HSE06 hybrid DFT run on RbSbO3 (space group R-3) finished: calculated direct gap E_g^dir = 4.80 eV, calculated E_gap with SO coupling = 4.57 eV
r²SCAN+rVV10 run on Cd4(BH4)Br7 (space group P3m1, trigonal) finished: calculated direct gap E_g^dir = 3.70 eV
HSE06 hybrid DFT run on gamma-BiB3O6 finished: calculated direct gap E_g^dir = 4.88 eV
HSE06 hybrid DFT run on Ca3N4 (space group C2/m, monoclinic) finished: calculated direct gap E_g^dir = 0.45 eV
HSE06 hybrid DFT run on Ca4LaO4N (space group I4/m) finished: calculated direct gap E_g^dir = 1.88 eV, calculated E_gap with SO coupling = 1.87 eV, calculated density = 4.19 g cm⁻³, decomposition energy ΔE_d (compound minus competing phases) = 52 meV per atom
HSE06 hybrid DFT run on Sn2(CN2)3 (space group R-3c, rhombohedral) finished: calculated direct gap E_g^dir = 2.63 eV, calculated E_gap with SO coupling = 2.63 eV
HSE06 hybrid DFT run on Ba2AcAlO5 (space group I4/mcm, tetragonal) finished: calculated direct gap E_g^dir = 5.06 eV, calculated density = 7.05 g cm⁻³, decomposition energy ΔE_d (compound minus competing phases) = 74 meV per atom
HSE06 hybrid DFT run on BaIrO5 (space group P-1) finished: calculated direct gap E_g^dir = 1.49 eV
HSE06 hybrid DFT run on CaHfN2 (space group Fd-3m, cubic) finished: calculated direct gap E_g^dir = 1.25 eV, calculated E_gap with SO coupling = 1.22 eV
HSE06 hybrid DFT run on SnCN2 (space group R-3m, rhombohedral) finished: calculated direct gap E_g^dir = 2.27 eV
r2SCAN meta-GGA run on FeTeS (space group Pmn21, orthorhombic) finished: calculated direct gap E_g^dir = 0.92 eV
HSE06 hybrid DFT run on Zn7HfTaO4N5 (space group Cc, monoclinic) finished: calculated direct gap E_g^dir = 2.73 eV, calculated density = 6.92 g cm⁻³, decomposition energy ΔE_d (compound minus competing phases) = 72 meV per atom